Simulation summary

one H2 molecule on free-standing graphene with a ten-atom hole (two fused rings) whose 8 rim atoms each carry one H by RPBE-D3(0) on r2SCAN+rVV10 geometries (remark: r2SCAN+rVV10 missed its lab check on the few such cases measured; partly strain, at r2SCAN+rVV10's lattice constant; only a gas that has settled in a well meets a barrier) → E_TS − E_sheet − E_gas for permeation -0.099 eV
lone HCl molecule on free-standing monolayer 1H-MoS2 with a hole of one ring made by removing three Mo and three S columns by r2SCAN+rVV10 (remark: r2SCAN+rVV10 missed its lab check on the few such cases measured; the empty sheet may be in a higher spin state; one such state, which may not be the lowest) → energy relative to the free gas, dissociated and chemisorbed -2.40 eV